{"formula": "ScGa11Ge6O30", "sg": "#1", "xc": "PBEsol", "remark": "doubtful: the cell isn't fully relaxed", "bulk modulus [GPa]": 162}
{"formula": "Ti6In2N", "sg": "#123", "xc": "PET-OMAD-S (machine-learned potential)", "bulk modulus [GPa]": 123}